DFT results

Within r2SCAN, α-Ga$_{2}$O$_{3}$:Ce (R-3c) with Ce_Ga on 3.12% of Ga sites, 1.3×10²¹ cm⁻³ (neutral dopants arranged periodically, fixed undoped r2SCAN cell, without spin-orbit interaction) (remark: not checked against measurements; dopant states pin the Fermi level, so the carrier count is an estimate) is found to have a shift of the conduction band minimum on doping, referenced to the host atomic cores of 0.129 eV, a conduction-band-edge spectral weight after doping of 92 %, a cerium character of the conduction band edge of 0.7 % and a minority-minus-majority spin splitting of the conduction band minimum (CBM) of 0.005 eV. The Cd$_\text{Ga}$–Zn$_\text{Ga}$ center in GaN (charge 0, spin 1, about C1 symmetry, nucleus: Ga with 4 N at 1.93 to 1.95 Å, 1.93 Å from the atom with the most spin, mean of 2 alike) was studied in r²SCAN on HSE06 geometries (remark: the isotropic part lacks core polarization; in a test radical the isotropic part was over 25% off the all-electron value), where its ⁶⁹Ga isotropic hyperfine coupling equals -45.7 MHz and its Ga-69 dipolar hyperfine constant A$_{dip}$ (A∥ = A$_{iso}$ + 2A_dip) equals -0.85 MHz. BP (F-43m) with 3.12% of the P atoms replaced by Se (1.3×10²¹ cm⁻³) (neutral dopants arranged periodically, fixed undoped r2SCAN cell, without spin-orbit interaction) was studied in TASK on r²SCAN geometries (remark: not checked against measurements), where its Fermi level referenced to the CBM in the charged, jellium-compensated undoped cell with as many conduction electrons equals 0.318 eV. A surface Cu atom (bonded to O, and to N of the adsorbate; 0.4 Å below the adsorbate-free surface's top heavy atom; one of 2 alike) beside intact adsorbed HfCp(NMe2)3 on bare (111) face of Cu$_{2}$O (adsorbed at an areal density of 0.81/nm²) was studied in r²SCAN ΔSCF on r²SCAN+rVV10 geometries (remark: its lab check passed, but had no case like this; another termination may be more stable; the surface is metastable, as it has a lower form; partly dissociated, with a bond stretched by over 18%; less sure for a transition metal in a compound), where its Cu 2p3/2 BE shift from the substrate signal equals 0.22 eV, its Cu 2p3/2 initial-state shift vs. the substrate line equals -0.14 eV and its core-hole screening contribution to the Cu 2p3/2 BE shift relative to the substrate signal equals 0.36 eV.